Calculated properties

AgCNO (space group Cmcm) was studied in r²SCAN+rVV10 (remark: no self-trapped carrier was found), where its hole self-trapping energy equals 0.00 eV. ZnBe2Te3 (space group Cc) was studied in r²SCAN (remark: no self-trapped carrier was found), where its hole self-trapping energy equals 0.00 eV. tetragonal SrMoO4 was studied in r²SCAN, where its hole self-trapping energy equals 0.53 eV and its depth of the self-trapped hole's level equals 1.79 eV. RbNdTe2 (space group R-3m) was studied in r²SCAN+rVV10 (remark: no self-trapped carrier was found), where its hole self-trapping energy equals 0.00 eV. Within r²SCAN+rVV10, NdBrF2 (space group P21/m) is found to have a hole self-trapping energy of 0.48 eV, a depth of the self-trapped hole's level of 1.64 eV and a hole hopping barrier of 0.095 eV. Within r²SCAN, LiCuO (space group I4/mmm) (remark: no self-trapped carrier was found) is found to have a hole self-trapping energy of 0.00 eV. TlYTe4 (space group P4/nbm) was studied in r²SCAN (remark: no self-trapped carrier was found), where its hole self-trapping energy equals 0.00 eV. KInTe2 (space group I4/mcm) was studied in r²SCAN (remark: no self-trapped carrier was found), where its hole self-trapping energy equals 0.00 eV. Within r²SCAN, Ba4Nb2O9 (space group P321) is found to have a hole self-trapping energy of 0.894 eV and a depth of the self-trapped hole's level of 2.24 eV. Within r²SCAN, CaZrO3 (space group R-3) is found to have a hole self-trapping energy of 0.652 eV and a depth of the self-trapped hole's level of 2.02 eV. Within r²SCAN, LuBi2O4I (space group P4/mmm) (remark: no self-trapped carrier was found) is found to have a hole self-trapping energy of 0.00 eV. AlS (space group Pnnm) was studied in r²SCAN (remark: no self-trapped carrier was found), where its hole self-trapping energy equals 0.00 eV. K2PdC2 (space group P-3m1) was studied in r²SCAN (remark: no self-trapped carrier was found), where its hole self-trapping energy equals 0.00 eV. Li2ZnSnS4 (space group Pc) was studied in r²SCAN+rVV10 (remark: no self-trapped carrier was found), where its hole self-trapping energy equals 0.00 eV. wurtzite-kesterite Ag2ZnSiS4 was studied in r²SCAN (remark: no self-trapped carrier was found), where its hole self-trapping energy equals 0.00 eV. Within r²SCAN, CsSbF6 (space group R-3) is found to have a hole self-trapping energy of 1.663 eV and a depth of the self-trapped hole's level of 4.38 eV. Au2SnO3 (space group P212121) was studied in r²SCAN (remark: no self-trapped carrier was found), where its hole self-trapping energy equals 0.00 eV. Na4TiO4 (space group Cmcm) was studied in r²SCAN, where its hole self-trapping energy equals 0.62 eV and its depth of the self-trapped hole's level equals 1.58 eV. Within r²SCAN, Ti3SnO8 (space group P2/m) is found to have a hole self-trapping energy of 0.17 eV and a depth of the self-trapped hole's level of 1.16 eV. Cs2KGaF6 (space group Fm-3m) was studied in r²SCAN+rVV10, where its hole self-trapping energy equals 1.62 eV and its depth of the self-trapped hole's level equals 4.15 eV. Within r²SCAN, K2ZnGeH(SH)S3 (space group P-1) is found to have a hole self-trapping energy of 0.39 eV and a depth of the self-trapped hole's level of 1.63 eV. Within r²SCAN, MgZnS2 (space group Pna21) (remark: no self-trapped carrier was found) is found to have a hole self-trapping energy of 0.00 eV. Within r²SCAN, CaB2C6 (space group Fmm2) (remark: no self-trapped carrier was found) is found to have a hole self-trapping energy of 0.00 eV. normal spinel MgAl2O4 was studied in r²SCAN, where its hole self-trapping energy equals 0.67 eV and its depth of the self-trapped hole's level equals 2.09 eV. La3ZnAlS7 (space group P63) was studied in r²SCAN (remark: no self-trapped carrier was found), where its hole self-trapping energy equals 0.00 eV. Within r²SCAN, Ga3SiCN3 (space group Pmn21) (remark: no self-trapped carrier was found) is found to have a hole self-trapping energy of 0.00 eV. Within r²SCAN, Cu2MgSiTeSe3 (space group Cm) (remark: no self-trapped carrier was found) is found to have a hole self-trapping energy of 0.00 eV. Within r²SCAN, NdZnPO (space group R-3m) (remark: no self-trapped carrier was found) is found to have a hole self-trapping energy of 0.00 eV. AgPtPS2 (space group Cmc21) was studied in r²SCAN (remark: no self-trapped carrier was found), where its hole self-trapping energy equals 0.00 eV.